First-principles data

| Crystal | Case | Method | net Bader charge of the cobalt atom in the ground state [e] | q_Bader(Co) with the core hole (hole charge included) [e] | Ground-state spin moment localized on Co [μ_B] | on-site spin magnetic moment μs of Co (XPS final state, with core hole) [μ_B] |
|---|---|---|---|---|---|---|
| clean (0001) surface of cobalt | surface Co atom (bonded to 9 Co, and to Hf of the adsorbate; 0.2 Å below the adsorbate-free surface's top heavy atom) beside intact adsorbed HfBr4, coverage 1.19 per nm² | r2SCAN on r2SCAN+rVV10 geometries | -0.46 | -0.48 | 1.32 | 0.20 |